Q: What does rev-vdW-DF2 give for InB₅N₆ in Cm, #8?
A: The mean distance from the In site to its 3 nearest neighbours is 2.118 Å.